Calculated properties

With r2SCAN meta-GGA, we obtain for the (010) surface of GeSi4C (space group Imm2) (5.5 Å film) a N(E) within ~0.2 eV of E_F of 0.308 states/eV per atom.
Calculations on Cd6 S1 Se2 Te3 (space group No. 8) with PBE+D3(BJ) yield a formation energy of -0.5 eV per atom.